Simulation summary

| compound | symmetry | expt. | functional | formation energy [eV/atom] |
|---|---|---|---|---|
| lithium nitrate | R-3c | formation enthalpy -482.2 kJ/mol, or -0.9995 eV/atom (298 K) | PBEsol | -1.1 |